Computed values

Rb$_{3}$CsP$_{2}$Br$_{10}$ [Pmm2]
functional: DD-PBE0
calculated E$_{g}$^dir: 4.370 eV

Na$_{2}$CaI$_{4}$ [C2/m]
functional: WC
remark: doubtful
m$_{e}$*: 0.78 mₑ